Task: estimate the GGA-PBEsol result for AgAlCr4Te8 [F-43m, #216].
Answer: magnetic moment 0.00 μB per atom

Q: What does r²SCAN give for Sr15Ti16N32 [P4mm, #99]?
A: The volume is 14.7 Å³ per atom.

Q: What does r²SCAN give for Sc2Sn3Bi [I41/amd]?
A: The shear modulus is 33 GPa and the Young's modulus is 84 GPa.

Q: What does r²SCAN give for La2Mn3O9 [C2/m]?
A: The density is 6.05 g/cm³, the energy above competing phases is 62 meV/atom and the cohesive energy is 5.71 eV/atom.

Task: estimate the r2SCAN+rVV10 result for TbLu3Br6 [C2/m, #12].
Answer: formation energy -1.67 eV per atom

Task: estimate the r²SCAN result for V5Ni2Si [Pmm2, #25].
Answer: bulk modulus 214 GPa

Q: What does revTPSS give for Pd3Ag3Zn2Al4 [P-3m1]?
A: The volume is 14.7 Å³ per atom.

Q: What does r2SCAN+U give for AlCrMoO6 [P4_2nm, #102]?
A: The largest atomic moment is 2.37 μB, the magnetisation is 0.00 T and the lead of parallel spins over the best other order is -3 meV per magnetic atom.

Task: estimate the r²SCAN result for a hydrogen interstitial in MoB4 [R-3m, #166].
Answer: binding energy of one added H atom -1.07 eV and volume that one added H atom takes up 2.0 Å³

Q: What does r²SCAN give for ScVC2 [P6_3/mmc, #194]?
A: The formation energy is -0.65 eV per atom.

Q: What does HSE give for Ba6Bi4O [P4/mnc, #128]?
A: The calculated band gap is 0.27 eV.

Q: What does r²SCAN give for Pb15TcO16 [I4mm, #107]?
A: The density is 8.50 g/cm³, the energy above competing phases is 49 meV/atom and the cohesive energy is 4.14 eV/atom.

Q: What does r²SCAN give for SiS2 [P42/nmc]?
A: The calculated band gap is 2.00 eV.

Q: What does r²SCAN give for the (120) surface plane of Li3PSe4 [Pmn2_1, #31]?
A: The surface energy is 0.23 J/m².

Q: What does r²SCAN give for YFe2Si2 [I4/mmm, #139]?
A: The formation energy is -0.58 eV per atom.

Q: What does r²SCAN give for Sc2AlN [P6_3/mmc, #194]?
A: The volume is 16.1 Å³ per atom.